Crystal  Symmetry  System  Theory  E$_{vac}$ − E$_{CBM}$ [eV]
YMoN$_3$(001) slab  #15  d$_{slab}$ = 5.8 Å  HSE06 hybrid DFT  3.40